At the WC level, MnCoB2 (Pmn21) (+2.4% uniaxial deformation along [001]) shows a DOS within ~0.2 eV of EF of 0.487 states/eV per atom, a spin polarization ratio near the Fermi energy of -51.22 % and a maximum local spin moment of 1.776 μB.

At the DFT (LDA) level, RbLaAl2Ge2 (Pmm2) shows a DOS within ~0.2 eV of EF of 0.500 states/eV per atom.

According to WC, HfTiSi4 (Amm2) (+1.5% biaxial strain in the (001) plane) has a DOS within ~0.2 eV of EF of 0.262 states/eV per atom.

According to optB88-vdW, Li2ScTaS4 (P2/m) (+3% uniaxial deformation along [010]) has a DOS within ~0.2 eV of EF of 0.379 states/eV per atom.

According to DFT-PBE, Mg2AuCu3 (R-3m) has a DOS within ~0.2 eV of EF of 0.425 states/eV per atom.

At the DFT-r2SCAN level, Mn2FePtNi4 (Pmm2) ((010) plane strained biaxially by +3%) shows a DOS within ~0.2 eV of EF of 0.636 states/eV per atom, a spin polarization ratio near the Fermi energy of -44.74 % and a maximum local spin moment of 3.684 μB.

At the DFT-PBEsol level, Ta2NbW3 (Cmmm) (+2% biaxial strain in (001), no Poisson relaxation) shows a DOS within ~0.2 eV of EF of 0.743 states/eV per atom, a strain energy Es of 21.79 meV/atom and a ⟨σ∥⟩ (tension positive) of 10.28 GPa.

According to rev-vdW-DF2, TiTaSiGe (Pmmm) (-1% biaxial strain in the (001) plane) has a DOS within ~0.2 eV of EF of 0.467 states/eV per atom, a strain energy Es of 1.798 meV/atom and a ⟨σ∥⟩ (tension positive) of -1.896 GPa.

At the DFT-r2SCAN level, TiRe (Cmmm) shows a DOS within ~0.2 eV of EF of 0.933 states/eV per atom and a mean Fermi velocity ⟨vF⟩ of 4.713 10⁵ m/s.

According to DFT-r2SCAN, WZn3 (Pm-3m) has a DOS within ~0.2 eV of EF of 0.203 states/eV per atom and a mean Fermi velocity ⟨vF⟩ of 6.324 10⁵ m/s.

At the PBE+D3(BJ) level, cadmium tin phosphide (P3m1) (+1.5% uniaxial deformation along [11-20]) shows a DOS within ~0.2 eV of EF of 0.144 states/eV per atom.

According to r2SCAN+SOC, HfTiN (Cmmm) (-3% uniaxial deformation along [010]) has a DOS within ~0.2 eV of EF of 0.419 states/eV per atom.

According to DFT-r2SCAN, Au3AgCuIn (P-6m2) (at 2.5 GPa) has a DOS within ~0.2 eV of EF of 0.267 states/eV per atom.

At the DFT-PBEsol level, Pd2RuNiGe2 (P-6m2) shows a DOS within ~0.2 eV of EF of 0.557 states/eV per atom.

According to DFT-PBEsol, SrIr2 (Fd-3m) has a DOS within ~0.2 eV of EF of 1.077 states/eV per atom.

At the rev-vdW-DF2 level, HfSi4C3Ge2 (R3m) shows a DOS within ~0.2 eV of EF of 0.267 states/eV per atom.